Computed values

With hybrid DFT (HSE06), we obtain for K on C's site in 3C-SiC [F-43m] (charge +3) (remark: from a small supercell, whose images affect the defect strongly) a distance from K to Si (the 4 nearest Si) of 2.59 Å and a stretching force constant between K and Si (the 4 nearest Si) of 5.6 eV/Å².